First-principles data

* Sc<sub>3</sub>MgIr<sub>4</sub> (Im-3m): Meep, on r2SCAN wire-grid polarization extinction ratio (PER) at 365 nm 20.1 dB, TM transmittance of the wire grid at 365 nm 68 %
* PdSiSe (Pca2<sub>1</sub>): Meep, on r2SCAN+rVV10 with the gap of HSE06 wire-grid polarization extinction ratio (PER) at 365 nm 43.6 dB, TM transmittance of the wire grid at 365 nm 62 %